Simulation summary

## monoclinic Dy2HgO4 (C2/m)
DFT-r2SCAN results
E_form: -2.93 eV per atom